## IrTiO4 (010) (space group Pmn21), 9.1 Å film
r²SCAN results
surface energy: 1.1 J/m2

## Pb2CdSnS4 (space group Pmm2), neutral Sn-on-Pb antisite (site 2 of 2), 32-atom cell, from the pure elements
PET-OMat-S (machine-learned potential) results
formation energy: 0.3 eV

## Cu6Au5Mn (001) (space group Immm), 17.8 Å film
HSE results
remark: doubtful: it includes the strain energy of another functional's geometry
surface energy: 1.1 J/m2

## Bi4Mg2CaBa (space group Imma)
optPBE-vdW results
volume: 33 Å³/atom